Computed values

According to MS2, cubic Al2Ir (Fm-3m, #225) has a formation energy of -0.64 eV/atom.

According to PET-OMAD-S (machine-learned potential), tetragonal ZnCd2 (I4/mmm, #139) has a formation energy of 0.05 eV/atom.